Calculated properties

According to r2SCAN + dilute-defect thermodynamics, the point defect Vac_Si in pentamolybdenum trisilicide (space group I4/mcm, #140) (Si(8h)) (remark: not checked against measurements) has an effective formation energy at low temperature (stoichiometric crystal) of 2.15 eV.
According to PBEsol + dilute-defect thermodynamics, Lu vacancy in Al3Lu (space group Pm-3m) (remark: not checked against measurements) has an effective formation energy at low temperature (stoichiometric crystal) of 1.35 eV.
According to r2SCAN + dilute-defect thermodynamics, the point defect Rh_i in rhodium aluminide (space group Pm-3m, #221) (remark: not checked against measurements; a host atom left its site as it relaxed; may not be converged with the cell's size) has an effective formation energy at low temperature (stoichiometric crystal) of 7.75 eV.
At the PBEsol + dilute-defect thermodynamics level, the point defect Vac_Si in titanium monosilicide (space group Pnma, #62) (remark: not checked against measurements) shows an effective formation energy at low temperature (stoichiometric crystal) of 2.35 eV.
At the RPBE + dilute-defect thermodynamics level, the point defect Pt_Al in PtAl (space group P2_13, #198) (remark: not checked against measurements) shows an effective formation energy at low temperature (stoichiometric crystal) of 1.41 eV.
At the r2SCAN + dilute-defect thermodynamics level, the point defect Ti_Si in pentatitanium trisilicide (space group P6_3/mcm, #193) (remark: not checked against measurements) shows an effective formation energy at low temperature (stoichiometric crystal) of 1.61 eV.
At the r2SCAN + dilute-defect thermodynamics level, the point defect Si_Os in osmium monosilicide (space group Pm-3m, #221) (remark: not checked against measurements) shows an effective formation energy at low temperature (stoichiometric crystal) of 2.71 eV.